Calculated properties

Q: What does r2SCAN give for CuLaSrO₄ [Cmmm, orthorhombic]?
A: The lattice parameter a is 5.419 angstrom, the cell length b is 12.60 angstrom, the length of lattice vector c is 5.405 angstrom, the mass density is 6.373 g cm⁻³, the mean distance to the closest neighbouring atom is 2.114 angstrom and the shortest La–X distance (X in the first shell) is 2.341 angstrom.